| Crystal | Space group | Case | Method | Calculated VBM–CBM gap [eV] |
|---|---|---|---|---|
| Al4Sb3P | Amm2 | ordered Imm2 structure | HSE06@PBE | 0.96 |